Within DFT (PBEsol), a neutral I-on-Bi antisite in ErBi2O4I [#123] (32-site supercell) is found to have a mean outward shift of the defect site's first shell of neighbours of 0.099 Å and a largest shift of a host atom of 0.114 Å.
Within hybrid DFT (HSE06), a (100)-oriented surface of ScHfTaO6 [#102] (9.6-Å-thick slab) is found to have a surface energy of 1.22 J/m2.
Within PBEsol+DMFT, the (111) surface of L12 Mn3Sb [Pm-3m] (6.5 Å film) is found to have a calculated band gap of 0.00 eV.
Within hybrid DFT (HSE06), a (110)-oriented surface of TiIr2In [#123] (4.2-Å-thick slab) is found to have a density of states within about 0.2 eV of the Fermi level of 0.538 states/eV per atom.